| Compound | Symmetry | System | Functional | Remark | Surface formation energy [J m-2] |
|---|---|---|---|---|---|
| MgNiSi | P4/nmm | (100) surface, 9.6 Å film | GGA-PBEsol | - | 1.40 |
| ScTe4 (101) surface | No. 124 | thickness t = 9.7 Å | WC | doubtful: it includes the strain energy of another functional's geometry | 0.35 |
| BaOsF6 | R-3m | (11-20) surface, 11.3 Å film | r²SCAN | - | 0.26 |
| CW2 (11-20) surface | No. 162 | thickness t = 5.2 Å | MACE-MPA-0 (machine-learned potential) | - | 3.78 |
| KNa2Sb (110) surface | No. 225 | thickness t = 8.2 Å | vdW-DF-cx | doubtful: it includes the strain energy of another functional's geometry | 0.54 |
| ordered Mg0.5Hg0.5Te (11-20) surface | No. 156 | thickness t = 4.6 Å | GGA-PBEsol | - | 0.23 |
| BiOsSe (010) surface | No. 14 | thickness t = 16.0 Å | WC | doubtful: it includes the strain energy of another functional's geometry | 1.09 |
| CsTeSe3 | P21/c | (001) surface, 13.1 Å film | HSE | - | 0.13 |
| GdSi | Pnma | (010) surface, 3.8 Å film | PBEsol+SOC | - | 1.32 |
| B20 NiSi | P213 | (001) surface, 4.5 Å film | r²SCAN | - | 1.03 |
| PdAg8 | I4/mmm | (110) surface, 12.1 Å film | PET-MAD-S 1.6 (machine-learned potential) | - | 1.04 |
| BaMgS2 | Pnma | (100) surface, 14.3 Å film | HSE | - | 0.63 |
| CdHgMg2Te4 (11-20) surface | No. 156 | thickness t = 9.2 Å | vdW-DF2 | doubtful: it includes the strain energy of another functional's geometry | 0.29 |
| Ni4PdPt3 (110) surface | No. 99 | thickness t = 3.8 Å | MACE-MPA-0 (machine-learned potential) | - | 1.87 |
| AsPdRh (10-10) surface | No. 189 | thickness t = 5.6 Å | HSE | doubtful: it includes the strain energy of another functional's geometry | 1.52 |
| CHfNZr (100) surface | No. 119 | thickness t = 11.5 Å | HSE | doubtful: it includes the strain energy of another functional's geometry | 1.61 |